| Formula | Symmetry | Case | Method | Remark | Specific surface energy [J/m^2] |
|---|---|---|---|---|---|
| Ba5P4 | Cmce | (001) surface, 12.5 Å film | mBEEF | doubtful: it includes the strain energy of another functional's geometry | 0.39 |
| (010)-oriented monoclinic BiSnAu2In surface | C2/m, #12 | 8.9 Å film | PBEsol | - | 0.59 |
| ScPd2Pb | Fm-3m | (110) surface, 7.0 Å film | r2SCAN+rVV10 | doubtful: it includes the strain energy of another functional's geometry | 1.26 |
| (010)-oriented monoclinic ordered Cd0.8Hg0.2S0.6Te0.4 surface | Cm, #8 | 8.6 Å film | BLYP | doubtful: it includes the strain energy of another functional's geometry | 0.21 |
| (100)-oriented orthorhombic Co3Si surface | Pmmn, #59 | 7.9 Å film | r2SCAN+rVV10 | - | 2.07 |
| MgLuAlO4 | R3m | (11-20) surface, 6.7 Å film | HISS | doubtful: it includes the strain energy of another functional's geometry | 1.23 |
| (11-20)-oriented hexagonal AuLaGe surface | P-6m2, #187 | 11.0 Å film | HSE06 | doubtful: it includes the strain energy of another functional's geometry | 1.17 |
| (100)-oriented tetragonal YGeS surface | I4/mmm, #139 | 3.7 Å film | LDA | doubtful: it includes the strain energy of another functional's geometry | 1.03 |
| Rh7Co2 | P-31m | (10-10) surface, 7.9 Å film | r2SCAN | not the ground state | 2.34 |
| YPtAg2 | I4/mmm | (100) surface, 8.0 Å film | PBEsol | - | 1.57 |
| (110)-oriented cubic GaIrFeTi surface | F-43m, #216 | 4.2 Å film | r2SCAN | doubtful | 1.97 |
| (001)-oriented orthorhombic Al6CuRh5 surface | Immm, #71 | 12.8 Å film | r2SCAN+rVV10+SOC | doubtful: it includes the strain energy of another functional's geometry | 2.00 |
| EuFe2P2 | I4/mmm | (101) surface, 3.5 Å film | CHGNet 0.3.0 (machine-learned potential) | - | 0.95 |
| (100)-oriented monoclinic Pd3Pt2Fe4 surface | C2/m, #12 | 8.0 Å film | HSE12s | doubtful: it includes the strain energy of another functional's geometry | 1.66 |
| (100)-oriented orthorhombic AuNaO2 surface | Cmcm, #63 | 5.4 Å film | HSE06 | - | 0.23 |
| (010)-oriented monoclinic HgCu2GeS3Se surface | Cm, #8 | 3.9 Å film | r2SCAN+SOC | doubtful: it includes the strain energy of another functional's geometry | 0.45 |
| SrTeF6 | C2/m | (010) surface, 9.5 Å film | mBEEF | doubtful: it includes the strain energy of another functional's geometry | 0.47 |
| (100)-oriented tetragonal InY2La surface | I-4m2, #119 | 7.1 Å film | r2SCAN+SOC | doubtful: it includes the strain energy of another functional's geometry | 0.92 |
| (110)-oriented tetragonal ordered Mg0.5Zn0.5Zr2 surface | P4/mmm, #123 | 6.6 Å film | HSE06 | doubtful: it includes the strain energy of another functional's geometry | 1.62 |
| (11-20)-oriented hexagonal VTaB4 surface | P6/mmm, #191 | 4.6 Å film | HSE12s | doubtful: it includes the strain energy of another functional's geometry | 3.22 |
| (010)-oriented orthorhombic Sn2MgSb2 surface | Cmc21, #36 | 8.6 Å film | PBEsol | - | 0.37 |
| (11-20)-oriented rhombohedral AlZnAsS surface | R3m, #160 | 7.8 Å film | PET-OMAD-S+D3(BJ) (machine-learned potential) | - | 0.87 |
| La3Cu2 | I4/mmm | (101) surface, 10.7 Å film | MACE-MPA-0 (machine-learned potential) | - | 0.84 |
| (110)-oriented tetragonal Ni4Pd4Rh surface | I4/mmm, #139 | 11.2 Å film | HSE06 | doubtful: it includes the strain energy of another functional's geometry | 1.06 |
| (10-10)-oriented hexagonal Ga2RuSc6 surface | P-62m, #189 | 6.6 Å film | PBEsol | - | 1.43 |
| (001)-oriented monoclinic BaTeSe2 surface | C2/c, #15 | 3.6 Å film | PBEsol | - | 0.29 |
| (100)-oriented tetragonal BaO2 surface | I4/mmm, #139 | 15.1 Å film | PBEsol | - | 0.99 |
| (010)-oriented orthorhombic La2LiO3H surface | Immm, #71 | 7.5 Å film | BLYP | doubtful: it includes the strain energy of another functional's geometry | 0.70 |
| (100)-oriented orthorhombic In2Pd3As surface | Cmc21, #36 | 5.8 Å film | PBEsol | doubtful: the cells may differ in a second way, such as a distortion that only some of them made, so their differences needn't come from the stated change | 1.07 |
| (110)-oriented cubic InZnPtZr surface | F-43m, #216 | 6.9 Å film | PBEsol | - | 1.24 |
| (11-20)-oriented trigonal ZnCdBeTe3 surface | P3m1, #156 | 4.3 Å film | r2SCAN | - | 0.20 |
| (11-20)-oriented trigonal NiPt2Ti3Ge3 surface | P3m1, #156 | 8.2 Å film | r2SCAN+rVV10 | - | 2.39 |